Relaxed structures from a DFT study of Mo on Si's site at the Lomer edge dislocation in Si (Fd-3m)

They can include metastable forms and reference structures, such as a clean host or a free molecule. Learned potentials proposed many of the starting structures, and made any amorphous part.

The defect in the dipole's cell (MoSi559, net moment 2 μB), relaxed in r2SCAN:
560
Lattice="19.118 -19.3038 -1.9265 19.1181 19.3038 1.9234 0 0 15.3992" pbc="T T T"
Si 19.202 -17.247 0
Si 21.218 -15.866 -0.002
Si 17.398 -15.834 0.002
Si 15.892 -11.681 -0.001
Si 19.628 -11.738 -0.001
Si 23.467 -11.735 -0.002
Si 12.126 -11.556 -0.001
Si 25.446 -10.373 -0.001
Si 10.194 -10.292 -0.001
Si 14.049 -10.293 -0.001
Si 17.782 -10.319 -0.001
Si 21.551 -10.345 -0.002
Si 8.273 -6.473 -0.001
Si 12.114 -6.472 -0.001
Si 15.823 -6.311 -0.001
Si 19.526 -6.195 -0.002
Si 23.391 -6.167 -0.001
Si 27.329 -6.057 0
Si 31.295 -6.057 0
Si 10.193 -5.238 -0.001
Si 6.491 -5.023 -0.001
Si 13.896 -5.023 -0.001
Si 17.574 -4.815 -0.002
Si 21.388 -4.806 -0.002
Si 25.279 -4.737 -0.004
Si 33.345 -4.737 -0.004
Si 29.312 -4.631 0
Si 9.003 -1.245 -0.001
Si 11.384 -1.245 -0.001
Si 5.414 -0.765 0
Si 14.973 -0.765 -0.001
Si 1.546 -0.708 0.001
Si 18.842 -0.708 -0.001
Si 22.71 -0.664 0
Si 35.915 -0.663 -0.002
Si 26.619 -0.52 0.003
Si 32.006 -0.52 0.002
Si 18.851 -18.592 1.923
Si 17.583 -14.481 1.926
Si 21.395 -14.496 1.924
Si 19.534 -13.104 1.924
Si 23.395 -13.136 1.924
Si 15.825 -12.993 1.924
Si 10.194 -9.012 1.924
Si 14.049 -9.009 1.924
Si 17.781 -8.984 1.924
Si 21.549 -8.955 1.923
Si 25.442 -8.94 1.925
Si 29.312 -8.928 1.922
Si 8.262 -7.747 1.924
Si 12.125 -7.747 1.924
Si 15.892 -7.623 1.924
Si 19.624 -7.562 1.923
Si 23.466 -7.569 1.924
Si 27.367 -7.493 1.929
Si 10.193 -3.993 1.924
Si 6.583 -3.722 1.924
Si 13.804 -3.722 1.924
Si 17.386 -3.459 1.923
Si 21.211 -3.435 1.923
Si 25.159 -3.34 1.922
Si 33.466 -3.34 1.921
Si 29.312 -3.092 1.897
Si 8.505 -2.478 1.924
Si 11.882 -2.478 1.924
Si 4.988 -2.098 1.925
Si 15.399 -2.098 1.923
Si 19.194 -2.052 1.924
Si 23.051 -2.019 1.923
Si 35.573 -2.018 1.921
Si 27.046 -1.884 1.914
Si 31.579 -1.884 1.913
Si 7.94 1.895 1.925
Si 12.447 1.895 1.924
Si 3.94 2.022 1.925
Si 16.448 2.022 1.924
Si 20.304 2.056 1.925
Si 24.092 2.111 1.931
Si 34.533 2.111 1.929
Si 27.625 2.478 1.919
Si 31 2.477 1.92
Si 10.193 3.11 1.924
Si 6.045 3.343 1.924
Si 14.342 3.342 1.925
Si 18.288 3.438 1.924
Si 22.109 3.469 1.927
Si 25.701 3.722 1.923
Si 32.923 3.722 1.922
Si 29.312 3.994 1.922
Si 8.257 7.482 1.925
Si 12.131 7.481 1.925
Si 16.039 7.568 1.925
Si 19.878 7.565 1.924
Si 23.613 7.623 1.923
Si 27.38 7.747 1.923
Si 10.194 8.924 1.925
Si 14.059 8.93 1.926
Si 17.955 8.957 1.924
Si 21.724 8.985 1.923
Si 25.456 9.01 1.923
Si 23.682 12.993 1.923
Si 16.115 13.136 1.925
Si 19.979 13.108 1.924
Si 18.117 14.497 1.924
Si 21.931 14.488 1.924
Si 19.199 -17.249 3.848
Si 21.216 -15.867 3.847
Si 17.391 -15.84 3.848
Si 15.892 -11.68 3.848
Si 19.629 -11.737 3.848
Si 23.467 -11.734 3.849
Si 12.125 -11.556 3.849
Si 10.194 -10.292 3.849
Si 14.049 -10.293 3.849
Si 17.782 -10.319 3.848
Si 21.551 -10.344 3.848
Si 8.273 -6.473 3.849
Si 12.114 -6.472 3.849
Si 15.825 -6.31 3.849
Si 19.528 -6.194 3.848
Si 23.395 -6.165 3.847
Si 27.349 -6.03 3.844
Si 31.275 -6.031 3.844
Si 10.193 -5.238 3.849
Si 6.49 -5.023 3.849
Si 13.897 -5.023 3.849
Si 17.576 -4.815 3.848
Si 21.392 -4.806 3.848
Si 25.286 -4.737 3.847
Si 33.338 -4.737 3.846
Si 29.312 -4.564 3.837
Si 9.003 -1.245 3.849
Si 11.384 -1.245 3.849
Si 5.412 -0.766 3.85
Si 14.975 -0.765 3.848
Si 1.541 -0.709 3.85
Si 18.846 -0.709 3.849
Si 22.719 -0.666 3.848
Si 35.905 -0.665 3.847
Si 26.661 -0.541 3.846
Si 31.964 -0.541 3.845
Si 7.546 0.544 3.849
Si 12.84 0.545 3.849
Si 3.605 0.668 3.85
Si 16.782 0.669 3.849
Si 20.655 0.711 3.848
Si 24.525 0.769 3.849
Si 34.099 0.77 3.847
Si 28.121 1.246 3.846
Si 30.503 1.246 3.846
Si 10.194 4.572 3.85
Si 6.17 4.741 3.849
Si 14.217 4.74 3.85
Si 18.111 4.808 3.85
Si 25.609 5.024 3.848
Si 33.015 5.024 3.847
Si 29.312 5.239 3.847
Si 8.232 6.035 3.85
Si 12.155 6.035 3.85
Si 23.68 6.311 3.848
Si 27.392 6.473 3.848
Si 31.233 6.473 3.847
Si 17.956 10.348 3.849
Si 21.725 10.32 3.848
Si 25.457 10.294 3.848
Si 16.039 11.734 3.85
Si 19.88 11.741 3.849
Si 23.614 11.681 3.848
Si 22.119 15.844 3.849
Si 18.294 15.869 3.849
Si 20.311 17.252 3.848
Si 25.447 -10.371 3.851
Si 21.924 4.822 3.851
Si 16.109 6.167 3.85
Si 19.973 6.199 3.85
Si 14.064 10.362 3.852
Si 12.139 11.81 3.856
Si 18.85 -18.592 5.773
Si 17.582 -14.482 5.77
Si 21.394 -14.497 5.772
Si 19.533 -13.105 5.772
Si 23.395 -13.138 5.772
Si 15.825 -12.993 5.773
Si 10.194 -9.012 5.774
Si 14.049 -9.009 5.773
Si 17.782 -8.984 5.773
Si 21.551 -8.953 5.772
Si 25.449 -8.931 5.772
Si 29.312 -8.923 5.772
Si 8.262 -7.747 5.774
Si 12.125 -7.747 5.774
Si 15.892 -7.622 5.773
Si 19.626 -7.562 5.773
Si 23.468 -7.567 5.772
Si 27.377 -7.477 5.772
Si 10.193 -3.993 5.774
Si 6.583 -3.722 5.774
Si 13.804 -3.722 5.774
Si 17.387 -3.459 5.773
Si 21.214 -3.435 5.773
Si 25.162 -3.34 5.772
Si 33.463 -3.34 5.772
Si 29.313 -3.103 5.772
Si 8.505 -2.478 5.774
Si 11.882 -2.478 5.774
Si 4.987 -2.099 5.774
Si 15.4 -2.098 5.773
Si 19.196 -2.053 5.773
Si 23.054 -2.019 5.773
Si 35.57 -2.019 5.772
Si 27.054 -1.889 5.773
Si 31.57 -1.89 5.772
Si 7.939 1.895 5.774
Si 12.448 1.894 5.774
Si 3.939 2.021 5.774
Si 16.449 2.022 5.774
Si 20.307 2.055 5.773
Si 24.102 2.102 5.773
Si 34.523 2.103 5.771
Si 27.623 2.478 5.772
Si 31.001 2.477 5.773
Si 10.193 3.11 5.774
Si 6.044 3.342 5.774
Si 14.342 3.342 5.774
Si 18.29 3.436 5.774
Si 22.115 3.463 5.774
Si 25.701 3.723 5.773
Si 32.923 3.723 5.772
Si 29.312 3.993 5.772
Si 8.257 7.484 5.774
Si 12.131 7.483 5.774
Si 16.038 7.568 5.776
Si 19.877 7.566 5.774
Si 23.613 7.623 5.773
Si 27.38 7.748 5.773
Si 10.194 8.928 5.775
Si 14.059 8.932 5.778
Si 17.954 8.958 5.774
Si 21.724 8.985 5.773
Si 25.457 9.01 5.773
Si 23.681 12.994 5.773
Si 16.111 13.138 5.774
Si 19.977 13.109 5.774
Si 18.113 14.498 5.773
Si 21.929 14.488 5.773
Si 19.201 -17.247 7.696
Si 21.218 -15.866 7.697
Si 17.397 -15.835 7.694
Si 15.892 -11.681 7.698
Si 19.628 -11.739 7.697
Si 23.467 -11.735 7.695
Si 12.126 -11.556 7.698
Si 25.446 -10.372 7.694
Si 10.194 -10.292 7.699
Si 14.049 -10.293 7.698
Si 17.782 -10.32 7.698
Si 21.55 -10.345 7.696
Si 8.273 -6.473 7.699
Si 12.114 -6.472 7.698
Si 15.825 -6.31 7.698
Si 19.528 -6.194 7.697
Si 23.395 -6.165 7.697
Si 27.349 -6.03 7.701
Si 31.275 -6.031 7.701
Si 10.193 -5.238 7.699
Si 6.49 -5.023 7.699
Si 13.897 -5.023 7.698
Si 17.576 -4.816 7.698
Si 21.392 -4.806 7.698
Si 25.286 -4.737 7.698
Si 33.338 -4.737 7.698
Si 29.312 -4.564 7.707
Si 9.003 -1.245 7.698
Si 11.384 -1.245 7.699
Si 5.412 -0.766 7.699
Si 14.975 -0.765 7.698
Si 1.541 -0.709 7.699
Si 18.846 -0.709 7.698
Si 22.72 -0.666 7.698
Si 35.905 -0.666 7.696
Si 26.661 -0.541 7.7
Si 31.964 -0.541 7.699
Si 7.546 0.544 7.699
Si 12.84 0.544 7.698
Si 3.605 0.668 7.699
Si 16.782 0.668 7.698
Si 20.655 0.711 7.698
Si 24.526 0.769 7.697
Si 34.1 0.77 7.696
Si 28.121 1.246 7.698
Si 30.503 1.246 7.699
Si 10.194 4.572 7.699
Si 6.17 4.74 7.698
Si 14.217 4.74 7.699
Si 18.112 4.807 7.698
Si 21.924 4.822 7.695
Si 25.609 5.023 7.698
Si 33.015 5.024 7.697
Si 29.312 5.238 7.697
Si 8.232 6.035 7.699
Si 12.155 6.035 7.699
Si 16.111 6.165 7.699
Si 19.973 6.199 7.697
Si 23.681 6.31 7.698
Si 27.391 6.473 7.697
Si 31.232 6.473 7.697
Si 17.955 10.349 7.699
Si 21.724 10.321 7.698
Si 25.456 10.294 7.698
Si 14.057 10.373 7.699
Si 16.038 11.736 7.699
Si 19.879 11.742 7.698
Si 23.613 11.681 7.698
Si 12.129 11.827 7.699
Si 22.118 15.844 7.698
Si 18.292 15.869 7.698
Si 20.309 17.251 7.698
Si 18.857 -18.59 9.622
Si 17.582 -14.482 9.622
Si 21.395 -14.496 9.622
Si 19.533 -13.105 9.622
Si 23.395 -13.136 9.621
Si 15.825 -12.993 9.623
Si 10.194 -9.012 9.624
Si 14.049 -9.01 9.623
Si 17.781 -8.984 9.623
Si 21.549 -8.955 9.621
Si 25.442 -8.941 9.619
Si 29.312 -8.928 9.622
Si 8.262 -7.747 9.624
Si 12.125 -7.747 9.623
Si 15.892 -7.623 9.623
Si 19.624 -7.562 9.622
Si 23.466 -7.57 9.621
Si 27.367 -7.494 9.615
Si 10.193 -3.993 9.624
Si 6.584 -3.722 9.624
Si 13.804 -3.722 9.623
Si 17.386 -3.459 9.622
Si 21.211 -3.435 9.622
Si 25.159 -3.34 9.623
Si 33.466 -3.34 9.623
Si 29.313 -3.092 9.648
Si 8.505 -2.478 9.623
Si 11.882 -2.479 9.624
Si 4.988 -2.099 9.624
Si 15.399 -2.098 9.623
Si 19.194 -2.052 9.623
Si 23.051 -2.019 9.623
Si 35.573 -2.019 9.622
Si 27.046 -1.884 9.632
Si 31.579 -1.884 9.631
Si 7.94 1.895 9.623
Si 12.447 1.895 9.623
Si 3.94 2.022 9.623
Si 16.448 2.022 9.623
Si 20.304 2.056 9.622
Si 24.092 2.111 9.615
Si 34.532 2.111 9.614
Si 27.624 2.478 9.625
Si 30.999 2.478 9.625
Si 10.193 3.11 9.623
Si 6.045 3.343 9.623
Si 14.342 3.342 9.623
Si 18.288 3.437 9.623
Si 22.109 3.469 9.619
Si 25.701 3.722 9.623
Si 32.923 3.722 9.622
Si 29.312 3.994 9.622
Si 8.257 7.483 9.623
Si 12.131 7.483 9.623
Si 16.038 7.568 9.622
Si 19.878 7.565 9.622
Si 23.613 7.623 9.622
Si 27.38 7.747 9.622
Si 10.194 8.927 9.623
Si 14.059 8.932 9.62
Si 17.955 8.957 9.623
Si 21.724 8.984 9.622
Si 25.456 9.01 9.622
Si 23.681 12.994 9.622
Si 16.111 13.138 9.624
Si 19.977 13.109 9.623
Si 18.113 14.498 9.623
Si 21.929 14.488 9.623
Si 19.202 -17.247 11.548
Si 21.218 -15.866 11.547
Si 17.397 -15.835 11.548
Si 15.893 -11.681 11.548
Si 19.628 -11.739 11.547
Si 23.467 -11.735 11.546
Si 12.126 -11.556 11.548
Si 25.446 -10.373 11.545
Si 10.194 -10.292 11.548
Si 14.049 -10.293 11.548
Si 17.782 -10.319 11.548
Si 21.551 -10.345 11.547
Si 8.273 -6.473 11.549
Si 12.114 -6.472 11.548
Si 15.823 -6.311 11.548
Si 19.526 -6.195 11.547
Si 23.391 -6.167 11.546
Si 27.329 -6.057 11.544
Si 31.295 -6.057 11.544
Si 10.193 -5.238 11.549
Si 6.491 -5.023 11.549
Si 13.896 -5.023 11.548
Si 17.574 -4.816 11.547
Si 21.388 -4.807 11.547
Si 25.279 -4.737 11.549
Si 33.345 -4.738 11.548
Si 29.313 -4.632 11.545
Si 9.003 -1.245 11.548
Si 11.384 -1.246 11.549
Si 5.414 -0.765 11.549
Si 14.973 -0.765 11.547
Si 1.546 -0.708 11.548
Si 18.842 -0.709 11.547
Si 22.71 -0.664 11.546
Si 35.914 -0.663 11.544
Si 26.619 -0.52 11.543
Si 32.006 -0.52 11.542
Si 7.547 0.545 11.548
Si 12.839 0.545 11.548
Si 3.608 0.669 11.549
Si 16.779 0.669 11.548
Si 20.649 0.713 11.547
Si 24.504 0.786 11.539
Si 34.121 0.786 11.538
Si 28.118 1.239 11.549
Si 30.506 1.239 11.549
Si 10.194 4.572 11.548
Si 6.17 4.741 11.548
Si 14.217 4.74 11.548
Si 18.111 4.808 11.547
Si 21.924 4.821 11.547
Si 25.608 5.023 11.548
Si 33.016 5.023 11.547
Si 29.312 5.239 11.547
Si 8.232 6.035 11.548
Si 12.155 6.035 11.548
Si 16.109 6.167 11.547
Si 19.973 6.199 11.547
Si 23.68 6.311 11.547
Si 27.391 6.473 11.547
Si 31.233 6.473 11.546
Si 17.957 10.347 11.548
Si 21.725 10.32 11.547
Si 25.457 10.294 11.547
Si 14.064 10.363 11.545
Si 16.04 11.734 11.548
Si 19.88 11.741 11.547
Si 23.614 11.681 11.547
Si 12.139 11.81 11.542
Si 22.119 15.844 11.548
Si 18.294 15.869 11.548
Si 20.311 17.252 11.548
Si 18.857 -18.59 13.473
Si 17.582 -14.482 13.474
Si 21.395 -14.496 13.472
Si 19.533 -13.105 13.473
Si 23.396 -13.136 13.472
Si 15.825 -12.993 13.473
Si 10.194 -9.012 13.473
Si 14.049 -9.01 13.473
Si 17.781 -8.984 13.473
Si 21.55 -8.955 13.472
Si 25.443 -8.941 13.472
Si 29.312 -8.932 13.472
Si 8.262 -7.747 13.474
Si 12.125 -7.747 13.473
Si 15.892 -7.623 13.473
Si 19.625 -7.562 13.472
Si 23.467 -7.569 13.472
Si 27.37 -7.496 13.472
Si 10.193 -3.993 13.473
Si 6.585 -3.723 13.474
Si 13.803 -3.723 13.473
Si 17.38 -3.461 13.472
Si 21.196 -3.439 13.472
Si 25.119 -3.34 13.472
Si 33.505 -3.339 13.471
Mo 29.313 -3.042 13.472
Si 8.506 -2.478 13.473
Si 11.882 -2.478 13.474
Si 4.991 -2.098 13.474
Si 15.396 -2.097 13.473
Si 19.186 -2.051 13.473
Si 23.027 -2.018 13.473
Si 35.598 -2.018 13.471
Si 26.976 -1.856 13.473
Si 31.65 -1.855 13.471
Si 7.94 1.895 13.473
Si 12.447 1.895 13.473
Si 3.94 2.022 13.474
Si 16.447 2.022 13.473
Si 20.304 2.056 13.473
Si 24.093 2.109 13.473
Si 34.532 2.11 13.471
Si 27.625 2.478 13.472
Si 30.999 2.478 13.472
Si 10.193 3.111 13.473
Si 6.045 3.343 13.473
Si 14.342 3.342 13.473
Si 18.288 3.438 13.473
Si 22.11 3.468 13.473
Si 25.701 3.721 13.472
Si 32.923 3.722 13.472
Si 29.312 3.994 13.472
Si 8.256 7.482 13.473
Si 12.131 7.481 13.473
Si 16.039 7.568 13.473
Si 19.878 7.565 13.473
Si 23.613 7.623 13.472
Si 27.38 7.747 13.472
Si 10.194 8.924 13.473
Si 14.059 8.93 13.472
Si 17.955 8.957 13.473
Si 21.724 8.985 13.473
Si 25.456 9.01 13.472
Si 23.682 12.993 13.472
Si 16.116 13.136 13.473
Si 19.979 13.108 13.473
Si 18.117 14.497 13.473
Si 21.931 14.488 13.473
Si 7.547 0.545 15.399
Si 12.839 0.545 15.398
Si 3.608 0.669 15.399
Si 16.779 0.669 15.398
Si 20.649 0.713 15.398
Si 24.504 0.786 15.406
Si 34.121 0.787 15.405
Si 28.118 1.24 15.395
Si 30.506 1.239 15.395
Si 10.194 4.572 15.398
Si 6.17 4.74 15.398
Si 14.217 4.74 15.399
Si 18.111 4.808 15.398
Si 21.924 4.821 15.399
Si 25.608 5.023 15.397
Si 33.016 5.023 15.396
Si 29.312 5.239 15.397
Si 8.232 6.035 15.398
Si 12.156 6.034 15.398
Si 16.109 6.167 15.399
Si 19.973 6.199 15.398
Si 23.68 6.311 15.397
Si 27.391 6.473 15.397
Si 31.233 6.473 15.397
Si 17.956 10.348 15.399
Si 21.724 10.32 15.398
Si 25.457 10.294 15.397
Si 14.063 10.362 15.399
Si 16.039 11.734 15.399
Si 19.88 11.742 15.398
Si 23.614 11.681 15.397
Si 12.136 11.807 15.398
Si 22.125 15.843 15.398
Si 18.311 15.865 15.398
Si 20.32 17.252 15.398
